According to HSE06 hybrid DFT, an As-on-Si substitution next to an Al-on-Si substitution in alpha-quartz SiO₂ (charge -1, spin 1/2, about C1 symmetry, nucleus: O with 1 As at 1.69 Å and 1 Al at 1.75 Å, 1.69 Å from the atom with the most spin) (remark: this charge is never the stable one) has a net p spin on the atom (in its PAW sphere) of 0.050 electrons.